First-principles data

* O adatom on Mo(321) precovered with 16.2 Si atoms per nm², surface cell area 1.11 nm²: rev-vdW-DF2 (remark: this method missed its lab check on clean surfaces) ΔE_form (ref. H2O(g) and H2(g)) -1.10 eV, adsorption energy penalty vs. the clean surface (positive = weaker binding) 0.72 eV
* N* on Ru(0001) with 9.8 pre-adsorbed CH* per nm², surface cell area 1.02 nm²: r2SCAN+rVV10//rev-vdW-DF2 (remark: the same calculation in rev-vdW-DF2 missed its lab check on clean surfaces) ΔE_form (ref. NH3(g) and H2(g)) 0.45 eV, adsorption energy penalty vs. the clean surface (positive = weaker binding) 0.83 eV